| formula | space group | case | theory | remark | result |
|---|---|---|---|---|---|
| cubic MnRuNiGa | F-43m | (110) surface plane, 8.3 Å film | mBEEF | - | work function 4.59 eV |
| tetragonal AgGa₂AsSe₂ | I-4m2 | (100) surface plane, 6.0 Å film | r2SCAN meta-GGA | - | surface energy 0.55 J/m2 |
| V9Te7Se | P1 | - | HSE06 hybrid DFT | doubtful: it includes the strain energy of another functional's geometry | energy of mixing from V9Se8 and V9Te8 in the P1 structure 1.407 meV/atom |
| hexagonal Ba₄Ta₂O₉ | P6₃/m | Bi_Ba (site 3 of 3), 1 in 8 | r2SCAN meta-GGA | - | substitution energy 5.70 eV |
| monoclinic OsClBr₃ | Cc | - | HISS | - | computed widest gap near the Fermi level 1.647 eV; computed gap between filled and empty levels 1.647 eV; largest spin moment on one atom 1.355 μB |
| ScAg2Zn | P4mm | (110) surface, 11.7 Å film | r²SCAN+D3(BJ) | - | surface energy 1.34 J/m2 |
| tetragonal CaCo₂B₂N | I4/mmm | - | r²SCAN+rVV10 | - | net moment 0.15 μB/atom |
| orthorhombic CsKCdPb | Ama2 | In_Pb, 1 in 8 | DFT-LDA | doubtful | net spin moment of the cell 0.001 μB; largest spin moment on one atom 0.000 μB |